Computed values

We ran AM05 on TiRh7 [Fm-3m] (+2% biaxial strain parallel to (110)) and found that its E(ε) − E(0) is 19.13 meV per atom and its average in-plane stress (σ_xx + σ_yy)/2 (tensile > 0) is 10.99 GPa.
When WFe2Ni [P4/mmm] is calculated with MACE-MPA-0 (machine-learned potential), the c44 is 159.3 GPa, the Poisson's ratio (Hill) is 0.298, the longitudinal sound speed in the polycrystalline material is 5.893 km/s, the transverse sound velocity v_t of the polycrystalline aggregate is 3.162 km/s and the θ_D from elastic constants is 461.7 K.
When AgZnBi [C2/m] is calculated with PET-OMat-S (machine-learned potential), the Voigt–Reuss–Hill shear modulus is 14.62 GPa, the VRH Young's modulus is 40.20 GPa, the Poisson's ratio (Hill) is 0.375, the longitudinal sound speed in the polycrystalline material is 2.827 km/s, the transverse sound velocity v_t of the polycrystalline aggregate is 1.265 km/s and the θ_D from elastic constants is 149.0 K.
We ran DFT-r2SCAN on Nb4AlC3 MAX phase and found that its volume is 13.0 A^3/atom.